Relaxed structures from a DFT study of Cu on Al's site at the Al core of the 30° Shockley partial in AlP (F-43m)

They can include metastable forms and reference structures, such as a clean host or a free molecule. Learned potentials proposed many of the starting structures, and made any amorphous part.

The defect in the dipole's cell (Al287CuP288, charge +3, net moment 1 μB), relaxed in r2SCAN:
576
Lattice="20.7067 -18.9869 0.9243 19.6401 18.9869 -0.847 0 0 15.4947" pbc="T T T"
P 12.064 9.08 -0.356
Al 14.313 9.869 -0.255
Al 27.742 9.863 -0.305
P 14.336 12.257 -0.251
P 16.597 5.924 -0.192
Al 18.837 6.705 -0.157
Al 25.536 6.717 -0.202
P 18.812 9.076 -0.184
P 25.516 9.076 -0.221
Al 21.049 9.86 -0.176
P 21.053 12.231 -0.156
Al 16.592 13.029 -0.173
Al 23.285 13.018 -0.181
P 21.153 2.753 -0.062
Al 23.37 3.55 -0.078
Al 16.664 3.556 -0.119
P 23.317 5.915 -0.15
P 16.65 15.408 -0.107
P 23.307 15.387 -0.116
Al 18.909 16.206 -0.073
Al 14.695 0.402 0.049
P 12.533 -0.447 0.13
P 19.06 -0.401 0.067
P 25.746 -0.414 0.114
Al 21.284 0.387 0.066
Al 27.92 0.432 0.077
P 16.963 -3.556 0.199
P 23.703 -3.566 0.217
Al 19.191 -2.768 0.174
Al 12.557 -2.82 0.272
Al 25.937 -2.781 0.261
P 28.291 -6.712 0.387
Al 10.36 -6.08 0.442
P 10.397 -3.757 0.448
P 30.554 -3.485 0.397
Al 30.533 -5.898 0.476
P 8.104 -6.771 0.566
Al 5.884 -2.799 0.672
Al 32.833 -2.784 0.724
P 5.93 -0.416 0.805
Al 3.774 0.426 0.902
P 33.076 -0.395 0.981
P 39.779 -0.402 0.986
Al 37.563 0.406 1.019
P 4.088 2.78 1.144
Al 6.366 3.547 1.218
P 6.419 5.92 1.324
Al 31.072 0.637 1.4
Al 33.362 3.648 1.35
P 33.359 5.991 1.428
Al 8.68 6.676 1.504
P 9.252 -0.597 1.607
P 11.029 2.711 1.61
P 31.12 2.92 1.579
Al 28.88 6.752 1.607
P 28.875 9.105 1.617
Al 10.939 9.881 1.561
Al 13.268 3.544 1.729
P 13.213 5.917 1.655
P 26.666 5.942 1.732
Al 15.459 6.707 1.73
P 15.443 9.084 1.694
Al 17.69 9.863 1.748
Al 24.397 9.861 1.723
P 24.396 12.226 1.742
P 17.795 2.76 1.842
Al 26.689 3.585 1.798
P 19.963 5.916 1.79
Al 22.192 6.705 1.784
P 22.168 9.072 1.759
P 17.705 12.239 1.765
Al 19.949 13.026 1.788
Al 22.24 16.204 1.845
P 24.496 2.757 1.87
Al 20.025 3.548 1.862
P 19.999 15.401 1.856
P 15.726 -0.399 2.04
P 22.419 -0.41 2.021
Al 11.358 0.382 1.983
Al 17.947 0.396 2.003
Al 24.625 0.395 2.025
P 18.092 -16.213 2.085
Al 20.335 -15.412 2.06
P 20.393 -13.042 2.15
P 20.328 -3.56 2.119
Al 15.853 -2.767 2.139
Al 22.558 -2.778 2.135
P 29.121 -0.39 2.057
Al 22.638 -12.254 2.166
Al 15.955 -12.221 2.201
P 15.945 -9.862 2.237
P 22.656 -9.881 2.201
Al 18.18 -9.078 2.197
Al 24.902 -9.1 2.25
P 18.153 -6.712 2.188
P 24.895 -6.721 2.23
Al 20.387 -5.929 2.178
P 13.636 -3.572 2.23
P 27.109 -3.555 2.227
Al 13.677 -5.941 2.264
Al 27.139 -5.941 2.303
Al 9.225 -2.901 2.299
Al 29.354 -2.775 2.285
P 29.406 -9.918 2.39
Al 11.47 -9.105 2.368
P 11.456 -6.749 2.403
P 31.663 -6.706 2.439
Al 6.983 -5.985 2.513
Al 33.922 -5.95 2.607
P 6.999 -3.621 2.56
Al 7.241 0.391 2.616
P 33.972 -3.56 2.667
Al 36.248 -2.788 2.759
P 2.74 -0.407 2.845
P 36.414 -0.407 2.936
Al 0.532 0.405 2.882
Al 34.237 0.455 2.953
P 7.543 2.712 3.139
P 34.403 2.802 3.269
Al 32.25 6.758 3.39
Al 9.825 3.455 3.483
Al 29.975 3.662 3.541
P 9.817 5.851 3.468
P 30.012 5.997 3.532
P 12.063 9.075 3.519
Al 12.062 6.683 3.571
Al 14.313 9.861 3.621
Al 27.751 9.879 3.567
P 14.335 12.246 3.629
P 14.405 2.753 3.706
P 27.816 2.79 3.743
P 16.59 5.917 3.683
P 23.322 5.921 3.724
Al 18.832 6.703 3.718
Al 25.54 6.724 3.673
P 18.813 9.076 3.689
P 25.524 9.086 3.652
Al 21.051 9.864 3.697
P 21.064 12.238 3.717
Al 16.589 13.022 3.702
Al 23.3 13.03 3.692
P 21.16 2.756 3.812
Al 16.651 3.545 3.759
Al 23.374 3.556 3.798
P 16.643 15.402 3.769
P 23.355 15.406 3.755
Al 18.898 16.2 3.801
P 19.091 -0.404 3.939
Al 14.539 0.393 3.942
Al 21.302 0.391 3.943
P 21.432 -16.211 3.991
Al 17.008 -15.396 4.036
Al 23.685 -15.416 4.012
Al 19.204 -2.771 4.049
P 12.279 -0.411 4.049
P 25.78 -0.413 3.978
Al 27.956 0.446 3.959
P 17.046 -13.031 4.125
P 23.75 -13.045 4.105
Al 19.287 -12.241 4.094
P 19.292 -9.872 4.132
Al 21.533 -9.088 4.134
P 21.514 -6.716 4.123
Al 17.035 -5.929 4.128
P 16.981 -3.563 4.072
P 23.705 -3.564 4.09
Al 25.94 -2.786 4.136
Al 26.002 -12.265 4.176
P 26.031 -9.886 4.199
Al 14.832 -9.085 4.187
P 14.808 -6.724 4.185
Al 23.754 -5.939 4.154
Al 12.493 -2.776 4.151
P 12.603 -9.884 4.272
Al 28.281 -9.109 4.305
P 28.29 -6.714 4.261
Al 10.307 -5.918 4.324
P 10.258 -3.514 4.336
P 30.554 -3.494 4.275
P 8.098 -6.745 4.439
Al 30.534 -5.909 4.351
Al 5.959 -2.796 4.541
Al 32.836 -2.796 4.602
P 6.222 -0.42 4.632
Al 3.958 0.392 4.747
P 33.073 -0.399 4.863
P 39.738 -0.409 4.864
Al 37.539 0.41 4.897
P 4.119 2.761 5.008
Al 6.385 3.535 5.074
Al 33.369 3.658 5.241
P 6.427 5.913 5.186
P 33.362 5.999 5.314
Al 31.105 0.64 5.414
Al 8.684 6.675 5.371
Al 10.939 9.881 5.435
P 10.985 2.681 5.51
P 31.127 2.928 5.472
P 13.201 5.899 5.533
Al 28.88 6.758 5.487
P 28.875 9.108 5.489
Al 13.244 3.519 5.614
P 26.669 5.94 5.605
Al 15.451 6.696 5.605
P 15.44 9.075 5.57
P 22.167 9.072 5.633
Al 17.688 9.859 5.621
Al 24.396 9.858 5.596
P 17.706 12.236 5.638
P 24.391 12.222 5.62
P 17.799 2.761 5.712
P 24.5 2.755 5.743
Al 20.027 3.55 5.734
Al 26.693 3.583 5.68
P 19.963 5.917 5.662
Al 22.192 6.705 5.657
Al 19.95 13.025 5.658
P 20.004 15.401 5.722
Al 22.244 16.208 5.704
Al 17.954 0.396 5.847
Al 20.329 -15.408 5.935
P 15.74 -0.405 5.851
P 22.432 -0.408 5.897
P 29.126 -0.393 5.94
Al 24.644 0.393 5.898
P 18.084 -16.21 5.958
P 20.389 -13.039 6.024
Al 22.633 -12.247 6.04
P 20.33 -3.558 5.999
Al 15.853 -2.772 5.995
Al 22.561 -2.777 6.011
Al 15.959 -12.217 6.079
P 15.946 -9.858 6.118
P 22.655 -9.875 6.074
Al 18.182 -9.076 6.075
Al 24.901 -9.098 6.126
P 18.153 -6.71 6.068
P 24.895 -6.72 6.104
Al 13.681 -5.946 6.121
Al 20.388 -5.928 6.055
P 13.637 -3.58 6.062
P 27.11 -3.555 6.103
Al 11.238 0.372 6.068
Al 11.471 -9.108 6.209
P 11.458 -6.754 6.207
Al 27.139 -5.942 6.178
Al 29.356 -2.783 6.167
P 29.407 -9.918 6.262
P 31.663 -6.707 6.316
Al 6.979 -5.996 6.4
Al 9.198 -2.896 6.4
Al 33.923 -5.952 6.483
P 6.977 -3.636 6.474
P 33.972 -3.561 6.546
Al 36.25 -2.791 6.637
P 2.765 -0.4 6.649
Al 0.551 0.406 6.712
Al 7.119 0.413 6.705
P 36.415 -0.41 6.82
Al 34.241 0.454 6.849
P 7.505 2.749 7.035
P 9.207 -0.588 7.08
P 34.408 2.8 7.15
P 9.81 5.866 7.344
Al 32.246 6.781 7.272
Al 9.802 3.475 7.371
Al 29.98 3.666 7.441
P 30.012 6.003 7.412
Al 12.059 6.688 7.445
P 12.063 9.08 7.394
Al 27.744 9.86 7.444
Al 25.537 6.716 7.547
P 25.517 9.076 7.526
Al 14.314 9.864 7.496
P 14.338 12.25 7.505
P 14.429 2.756 7.576
P 27.821 2.79 7.62
Al 16.663 3.557 7.629
P 16.596 5.924 7.556
P 23.318 5.915 7.597
Al 18.836 6.706 7.591
P 18.812 9.076 7.563
Al 21.049 9.861 7.571
P 21.053 12.231 7.591
Al 16.594 13.024 7.575
Al 23.285 13.018 7.566
P 16.655 15.403 7.642
P 23.307 15.388 7.631
P 21.155 2.753 7.684
Al 23.372 3.55 7.671
Al 18.913 16.204 7.673
P 19.063 -0.399 7.814
Al 14.694 0.402 7.797
Al 21.288 0.388 7.815
P 21.44 -16.211 7.855
Al 17.011 -15.396 7.915
Al 23.693 -15.417 7.872
P 16.965 -3.554 7.947
Al 19.192 -2.767 7.922
P 12.533 -0.447 7.878
P 25.789 -0.411 7.853
Al 27.967 0.445 7.853
P 17.048 -13.031 8.001
P 23.754 -13.045 7.97
Al 26.008 -12.273 8.043
Al 19.288 -12.241 7.97
P 19.295 -9.872 8.006
Al 21.535 -9.088 8.01
P 21.518 -6.716 7.997
Al 17.026 -5.923 8.003
Al 23.757 -5.937 8.029
P 23.709 -3.563 7.964
Al 12.557 -2.821 8.02
Al 25.944 -2.783 8.014
P 12.586 -9.852 8.149
P 26.033 -9.891 8.071
Al 14.823 -9.074 8.063
P 14.793 -6.71 8.062
P 28.29 -6.715 8.137
Al 28.282 -9.111 8.179
Al 10.361 -6.08 8.19
Al 30.534 -5.906 8.229
P 10.397 -3.757 8.196
P 30.554 -3.492 8.156
P 8.105 -6.773 8.314
Al 5.884 -2.799 8.419
Al 32.837 -2.791 8.481
P 5.93 -0.416 8.551
Al 3.775 0.426 8.648
P 33.069 -0.397 8.744
P 39.793 -0.404 8.726
Al 37.584 0.407 8.763
P 4.088 2.781 8.891
Al 6.366 3.547 8.965
Al 33.369 3.652 9.126
P 6.419 5.921 9.072
P 33.363 5.995 9.182
Al 8.68 6.677 9.252
Al 10.938 9.886 9.312
P 9.251 -0.597 9.356
Al 31.134 0.637 9.433
P 11.029 2.711 9.358
P 31.129 2.927 9.363
P 13.213 5.916 9.403
Al 28.88 6.753 9.37
P 15.444 9.082 9.445
P 28.875 9.106 9.37
Al 13.268 3.544 9.477
P 19.963 5.916 9.537
P 26.668 5.94 9.479
Al 15.459 6.705 9.479
Al 22.192 6.705 9.532
P 22.168 9.072 9.506
Al 17.69 9.863 9.497
Al 24.397 9.861 9.47
P 17.706 12.238 9.515
P 24.395 12.227 9.489
Al 19.949 13.026 9.536
P 17.795 2.76 9.589
P 24.5 2.755 9.614
Al 20.026 3.548 9.609
Al 26.694 3.582 9.559
P 20 15.401 9.604
Al 22.24 16.204 9.592
Al 11.357 0.382 9.731
Al 17.947 0.396 9.75
P 18.095 -16.211 9.831
Al 20.339 -15.41 9.806
P 15.726 -0.399 9.787
P 22.434 -0.408 9.762
P 29.119 -0.387 9.829
Al 24.646 0.393 9.771
P 20.394 -13.041 9.897
Al 22.639 -12.253 9.913
P 22.657 -9.879 9.948
Al 18.182 -9.077 9.946
P 18.154 -6.711 9.936
Al 20.388 -5.927 9.926
P 20.33 -3.558 9.866
Al 15.853 -2.767 9.887
Al 22.561 -2.776 9.883
Al 15.958 -12.219 9.952
P 15.946 -9.86 9.986
Al 24.902 -9.098 9.998
P 24.896 -6.72 9.978
Al 13.677 -5.941 10.013
P 13.636 -3.572 9.978
P 27.11 -3.552 9.979
Al 9.225 -2.901 10.046
Al 29.355 -2.771 10.05
P 29.406 -9.916 10.139
Al 11.47 -9.104 10.119
Al 27.139 -5.937 10.053
P 11.456 -6.748 10.152
P 31.662 -6.7 10.194
Al 6.983 -5.985 10.259
P 6.998 -3.621 10.307
Al 33.921 -5.944 10.358
P 33.973 -3.553 10.422
Al 7.24 0.392 10.363
Al 36.253 -2.788 10.507
P 2.743 -0.407 10.592
Al 0.536 0.406 10.63
P 36.459 -0.413 10.672
Al 34.285 0.432 10.723
P 7.543 2.713 10.887
P 34.419 2.792 11.024
Al 32.246 6.751 11.147
Al 9.825 3.456 11.23
P 9.818 5.852 11.216
P 30.011 5.988 11.292
Al 12.062 6.685 11.319
P 12.064 9.077 11.267
Al 27.749 9.883 11.315
Al 29.992 3.64 11.35
P 16.591 5.916 11.431
Al 25.54 6.723 11.42
P 18.813 9.076 11.437
P 25.523 9.085 11.399
Al 14.313 9.864 11.37
Al 21.051 9.864 11.445
P 14.336 12.25 11.377
Al 23.299 13.031 11.44
P 14.405 2.752 11.453
P 27.816 2.788 11.491
Al 16.652 3.544 11.506
Al 23.376 3.553 11.543
P 23.322 5.919 11.47
Al 18.832 6.703 11.465
P 21.064 12.238 11.465
Al 16.59 13.025 11.451
P 16.643 15.402 11.519
P 23.355 15.407 11.503
Al 18.897 16.201 11.55
P 21.16 2.755 11.557
P 21.434 -16.21 11.738
P 19.093 -0.404 11.683
P 25.787 -0.403 11.726
Al 14.54 0.392 11.689
Al 21.306 0.39 11.684
Al 17.012 -15.397 11.787
Al 23.686 -15.415 11.759
Al 19.289 -12.24 11.843
P 16.981 -3.564 11.819
P 23.707 -3.562 11.838
Al 19.204 -2.771 11.795
P 12.28 -0.411 11.796
Al 27.982 0.444 11.765
P 17.049 -13.031 11.874
P 23.752 -13.043 11.853
Al 26.004 -12.262 11.923
P 19.294 -9.871 11.879
P 26.033 -9.882 11.946
Al 14.83 -9.088 11.936
Al 21.534 -9.087 11.882
P 14.807 -6.726 11.933
P 21.516 -6.715 11.87
Al 17.034 -5.931 11.875
Al 23.756 -5.936 11.902
Al 12.492 -2.775 11.898
Al 25.941 -2.772 11.887
P 12.603 -9.888 12.022
P 28.294 -6.705 12.01
P 30.558 -3.467 12.035
Al 28.283 -9.101 12.053
Al 10.306 -5.917 12.072
Al 30.534 -5.882 12.104
P 10.258 -3.514 12.084
P 8.097 -6.742 12.187
Al 5.958 -2.796 12.288
Al 32.835 -2.716 12.337
P 6.221 -0.419 12.38
Al 3.956 0.393 12.497
P 39.748 -0.409 12.613
P 33.067 -0.325 12.572
Al 37.548 0.407 12.651
P 4.119 2.762 12.757
Al 6.384 3.536 12.822
P 6.428 5.914 12.934
Al 33.324 3.609 12.992
P 33.352 5.968 13.061
Al 8.684 6.678 13.118
Cu 31.112 0.531 13.163
P 31.123 2.803 13.218
Al 28.876 6.761 13.233
P 28.872 9.112 13.236
Al 10.94 9.887 13.181
P 10.985 2.682 13.257
P 13.202 5.898 13.28
P 15.441 9.075 13.317
Al 24.395 9.858 13.343
Al 13.245 3.519 13.361
Al 26.693 3.58 13.425
P 19.964 5.916 13.409
P 26.665 5.94 13.352
Al 15.452 6.696 13.352
Al 22.193 6.704 13.404
P 22.167 9.071 13.38
Al 17.688 9.86 13.369
P 17.706 12.237 13.386
P 24.391 12.222 13.367
Al 19.95 13.026 13.406
P 17.799 2.76 13.459
P 24.496 2.755 13.49
Al 20.028 3.548 13.48
P 20.003 15.401 13.471
Al 22.243 16.208 13.452
P 15.741 -0.406 13.597
P 22.423 -0.41 13.642
Al 17.956 0.395 13.592
Al 24.634 0.39 13.637
P 18.091 -16.211 13.707
Al 20.332 -15.408 13.683
P 20.327 -3.561 13.746
Al 15.853 -2.773 13.742
P 29.142 -0.31 13.723
P 20.393 -13.038 13.772
Al 15.949 -12.234 13.827
Al 22.636 -12.245 13.788
P 22.658 -9.872 13.822
Al 18.177 -9.083 13.822
P 18.15 -6.715 13.816
Al 20.385 -5.931 13.802
P 13.637 -3.581 13.809
Al 22.558 -2.778 13.757
Al 11.238 0.372 13.815
P 15.941 -9.87 13.865
Al 24.905 -9.092 13.873
P 24.901 -6.711 13.852
Al 13.681 -5.947 13.868
Al 27.146 -5.924 13.925
P 27.12 -3.533 13.85
Al 29.36 -2.698 13.915
P 29.409 -9.915 14.009
Al 11.469 -9.109 13.956
P 11.458 -6.754 13.954
P 31.664 -6.699 14.061
Al 6.978 -5.994 14.147
Al 9.197 -2.895 14.148
Al 33.919 -5.932 14.222
P 6.977 -3.635 14.221
P 33.966 -3.536 14.278
Al 36.246 -2.776 14.382
P 2.762 -0.4 14.4
Al 0.547 0.405 14.467
Al 7.118 0.413 14.452
Al 34.218 0.443 14.54
P 36.413 -0.401 14.568
P 9.207 -0.587 14.826
P 7.505 2.749 14.783
P 34.414 2.787 14.892
Al 32.239 6.771 15.009
Al 9.802 3.475 15.118
Al 29.989 3.638 15.124
P 9.81 5.866 15.091
P 30.008 5.99 15.147
Al 12.059 6.689 15.191
P 14.43 2.756 15.323
P 27.815 2.79 15.368
P 21.44 -16.212 15.606
Al 23.693 -15.417 15.621
Al 17.006 -15.402 15.66
P 17.049 -13.036 15.748
P 23.754 -13.045 15.718
Al 19.287 -12.243 15.717
P 21.516 -6.718 15.744
Al 17.024 -5.925 15.75
Al 26.008 -12.272 15.791
P 19.294 -9.874 15.753
P 26.033 -9.89 15.818
Al 14.821 -9.079 15.809
Al 21.534 -9.089 15.757
P 14.792 -6.714 15.809
Al 23.755 -5.939 15.775
P 12.584 -9.858 15.894
Al 28.282 -9.108 15.925
